Calculated properties

r²SCAN+rVV10//rev-vdW-DF2 predicts that the reaction AlH(iPr-amd)* → AlH* + iPr-amd* on Al-terminated θ-CuAl2(001) (iPr-amd: N,N'-diisopropylacetamidinate) (remark: the same calculation in rev-vdW-DF2 missed its lab check; the saddle has no imaginary mode on a rigid slab) has a barrier height from the adsorbed reactant to the transition state of 1.04 eV. rev-vdW-DF2 gives C2H4(a) → 2 CH2(a) over Mo(321) (remark: not checked against measurements) a ΔEr (each adsorbed species calculated separately) of 0.11 eV. r²SCAN + Boltzmann transport with a constant relaxation time gives ThCr2Si2-type SrCo2Si2 (relaxed using the r2SCAN functional) (remark: this method missed its lab check on Hall coefficients for a constant mean free path; the mean Hall coefficient's sign depends on the scattering that is assumed) a weak-field ordinary Hall coefficient at 295 K with the magnetic field along the a axis of 4.54 ×10⁻¹⁰ m³/C, a low-field ordinary Hall coeff. (295 K, B ∥ c, n-type negative) of -3.35 ×10⁻¹⁰ m³/C and an ordinary ⟨RH⟩ (295 K, B → 0, orientation average) of 1.91 ×10⁻¹⁰ m³/C. HSE06+rVV10 on r²SCAN+rVV10 geometries predicts that one Sr atom on free-standing monolayer 1H-WS2 with one W vacancy (remark: the same calculation in r2SCAN+rVV10 missed its lab check) has an E_sheet + E_free atom − E_sheet+atom at the most stable site of 5.05 eV, an energy of the transition state for crossing the sheet, with the free atom as zero of -3.95 eV, an energy relative to an adatom on the pristine sheet at its deepest site of -4.01 eV and a transition-state energy of through-layer migration, adatom on the pristine layer as reference of -2.91 eV.